DFT results

DFT-PBE run on SiCO4 (space group P2_1, no. 4), (010) in-plane biaxial strain of +2.4% finished: atomic volume = 12 Å3/atom
DFT-PBEsol run on WTiO5 (space group Amm2, no. 38) finished: longest O bond length in the first coordination shell = 2.003 Å
AM05 run on Cd3B2Si3C2 (space group P-6m2) finished: atomic volume = 14 Å3/atom
PET-OMat-S (machine-learned potential) run on Cd2Sn2MgS5 (space group Imm2, no. 44), (010) in-plane biaxial strain of +0.8% finished: energy relative to the unstrained structure = 1.072 meV atom⁻¹, mean in-plane stress (negative in compression) = 0.982 GPa